[r2SCAN+rVV10] amorphous SiO₂ (OH/Si = 1/6, modeled as Si₃₆O₇₅H₆), one Cl2 molecule, transition-state structure in one cell's limiting constriction, whose centre lies 2.2 Å from the nearest atom of the undistorted network, shortest contact 2.75 Å from guest Cl to host H (remark: the glass is a bond-switching model): highest harmonic vibrational wavenumber of the guest in the rigid glass = 550 cm-1, 2nd highest guest harmonic frequency in the frozen-host approximation = 190 cm-1, 3rd highest harmonic frequency of the guest (host atoms fixed) = 170 cm-1, guest harm. vib. freq. (4th highest, glass fixed) = 130 cm-1, guest harm. vib. freq. (5th highest, glass fixed) = 110 cm-1
[ωB97M-V/SMD//B3LYP-D4 with no outer waters] aqueous conversion of [Co(CH2N5)(OH)(H2O)4]⁺ (octahedral, singlet, ligand bound by 1 ring N) to [Co(CH3N5)(OH)2(H2O)3]⁺ (octahedral, singlet, ligand bound by 1 ring N, protonated at ring N), balanced by liquid water; ligand, in any protonation state: 5-aminotetrazolate (remark: not checked against measurements; a structure keeps a stray imaginary mode): standard Gibbs energy change (ΔG°, 25 °C) = 2.5 kJ mol⁻¹
[ωB97M-V/SMD//B3LYP-D4] wet-chemical oxidation of the Ge-Si bond in native-oxide-capped SiGe (Ge(OSiH₃)₂(SiH₃)-SiH₃ cluster) by aqueous H₂O₂, microsolvated by 3 additional H2O, c(etchant) = 1 mol/L, oxidation in multiple steps (remark: this method missed its lab check): free energy at 25 °C of the 1st intermediate, before bond scission, taking the separated reactants as zero = 80.0 kJ mol⁻¹, Gibbs free energy of the second intermediate (bond cleaved, nothing in its place) relative to the separated reactants at 25 °C = 55.3 kJ mol⁻¹, Gibbs energy of the third transition state relative to the separated reactants (Ge-O forms, O-O breaks and 2 H transfers, 25 °C) = 84.9 kJ/mol
[DFT-PBEsol] α-cristobalite SiO2(101) with 4.9 single silanols per nm², band of the umbrella of CH3 bonded to Si (3 modes per cell) at the reacting site before the step O-SiMe3* + Si2Cl6 → O-Si(SiCl3)Cl2* + SiMe3Cl (earlier: SiMe3(NMe2) binds at O-H and loses NMe2 as HNMe2; SiCl3 = trichlorosilyl), 1.6 nm² cell (remark: such values missed their lab check in r2SCAN+rVV10): intensity-weighted mean harmonic frequency = 1216 cm-1